DFT (r2SCAN) predicts that a regular Hf atom (as a self-trapping site) near the interface of amorphous HfO2 on amorphous In3GaZn2O8 (a-HfO₂ side, 2.4 Å from interface 1, site with 6 O nearest neighbors) (remark: one site in one model; shallow levels aren't counted) has a thermodynamically stable charge state for all Fermi levels in the gap of amorphous In₃GaZn₂O₈ of 0.00 e.